Simulation summary

The N primary knock-on atom (PKA) in aluminium nitride (P6$_{3}$mc) (wurtzite structure, bonded to 4 Al, 192-atom cell at 0 K, kicked about 3° off the line of one of its bonds, away from that neighbour, 68° from pointing at a bonded neighbour, 106° from the c axis, on a line that passes 1.4 Å from the N atom 4.1 Å ahead, one trajectory after a recoil of 22.6 eV) was studied in r²SCAN molecular dynamics, where its potential energy over the perfect crystal's (at 2.55 fs) equals 1.41 eV, its potential energy over the perfect crystal's (at 3.83 fs) equals 2.60 eV, its potential energy over the perfect crystal's (at 5.14 fs) equals 3.89 eV, its potential energy over the perfect crystal's (at 7.88 fs) equals 6.90 eV, its potential energy over the perfect crystal's (at 11.63 fs) equals 11.02 eV and its potential energy over the perfect crystal's (at 17.96 fs) equals 13.23 eV.

Rh(CO)* → Rh* + CO* on Rh(111) with 7.9 preadsorbed O atoms per nm² (1.01 nm² cell) was studied in optB88-vdW//rev-vdW-DF2 (remark: this method puts whole depositions too far uphill; the layer rearranges into a higher form than its reference, and a lower one may exist; the search may have missed a lower arrangement of the layer), where its reaction energy (each species adsorbed separately) equals -0.04 eV.

Within rev-vdW-DF2, the reaction CH3NH* → CH3* + NH* on Ni(111) is found to have a C-N distance in the transition state (breaking bond) of 1.92 Å, a magnitude of the transition state's imaginary frequency (rigid slab) of 497 cm-1, a net Bader charge on the adsorbate in the transition state of -0.46 e and a zero-point correction to the forward barrier of -0.11 eV.

gaseous Ag(PH3) (name: (phosphine)silver) was studied in r²SCAN-D4//ωB97X-D3(BJ) (remark: not checked against measurements), where its vertical ionization energy equals 6.08 eV, its adiabatic ionization energy equals 5.98 eV, its vertical electron affinity equals 0.53 eV, its adiabatic electron affinity (the anion is in loosely held pieces) equals 1.09 eV and its anion vertical detachment energy (the anion is in loosely held pieces) equals 1.35 eV.

Within HSE06 (relaxed in HSE06), N on O's site in amorphous In-Ga-Zn oxide (In:Ga:Zn = 2:1:3) (at an O site originally bonded to In at 2.19 Å, In at 2.22 Å, In at 2.23 Å, In at 2.25 Å) (remark: a learned potential made the glass; not checked against measurements, and a related check on crystals missed; one site in one model) is found to have a transition level above valence band (+1/-1) of 1.67 eV.

Within ωB97X-D3(BJ), gaseous Cu(OAc)2⁻ (singlet, rearranged, anion of: bis(acetato)copper) is found to have a Hirshfeld charge on the Cu atom of 0.31 e.

Within binary-encounter-Bethe (BEB) theory on Hartree-Fock orbitals with an ωB97M-V threshold, gaseous ZrCl3(acac) (name: (acetylacetonato)trichlorozirconium) (remark: not checked against measurements; Hartree-Fock's electronic state may differ from DFT's) is found to have a total electron-impact ionization cross section at 10 eV of 0.0357 Å², a total electron-impact ionization cross section at 12 eV of 0.372 Å², a total electron-impact ionization cross section at 15 eV of 2.68 Å², a total electron-impact ionization cross section at 20 eV of 8.08 Å², a total electron-impact ionization cross section at 30 eV of 16.2 Å² and a total electron-impact ionization cross section at 50 eV of 23.5 Å².

CH3CH(CH3)OH adsorbed on Co(0001) was studied in detailed balance with unit sticking on rev-vdW-DF2 (remark: this method missed its lab check on binding energies), where its log10 of the desorption rate constant in s⁻¹ (200 °C) equals 9.6, its log10 of the desorption rate constant in s⁻¹ (300 °C) equals 10.7 and its log10 of the desorption rate constant in s⁻¹ (400 °C) equals 11.5.

HfCl4 adsorbed on a full inhibitor layer of bis(dimethylamino)dimethylsilane (bound by SiMe2(NMe2)2 + H* → SiC4H12N* + C2H7N; 1.9 per nm²) on disordered RuO2 layer on Ru(0001), with 3.8 OH per nm² (a model of ruthenium's native oxide) (1.57 nm² cell, gas at 10 Pa) was studied in transition-state theory on rev-vdW-DF2//r²SCAN+rVV10 (remark: not checked against measurements; its electronic state is in doubt; one patch of a glass that a learned potential made; with estimated vibrations), where its log10 of the equilibrium fractional coverage by the intact molecule, ignoring reactions (250 °C) equals -10.7.

Within HSE06, H interstitial near the amorphous HfO$_{2}$/amorphous In$_{2}$O$_{3}$ interface (2.1 Å into the amorphous In2O3 from interface 2, bonded to 1 O at charge +1, bonded to 1 In at charge -1) (remark: one site in one model; one charge is only metastable; includes a wider rearrangement of the stack; not converged with the cell's size; its depth differs with its charge; this method missed its lab check; includes rebonding) is found to have a mass-weighted displacement ΔQ between the charge states (+1/-1) of 20.1 amu^½ Å.

Within LAK on r²SCAN geometries, an In atom (bonded to 5 O; 3.91 Å from the defect) at an O vacancy (charge 0; the missing O was bonded to 1 In, 2 Ga and 1 Zn; nearest metals Ga at 1.5 Å, Ga at 1.7 Å, Zn at 2.2 Å, In at 2.4 Å and Ga at 3.5 Å) in InGaZnO$_{4}$ in the amorphous state (remark: such values missed their lab check, which had only other elements; a learned potential made the glass) is found to have a quadrupole coupling C_Q of ¹¹⁵In of 92 MHz.

Within optB88-vdW//rev-vdW-DF2, CH$_{3}$C(C)CC(CH)CH$_{3}$* → CH$_{3}$C(C)CCCH$_{3}$* + CH* on Ru(10-11) (remark: not checked against measurements) is found to have a reaction energy (each species adsorbed separately) of -0.73 eV.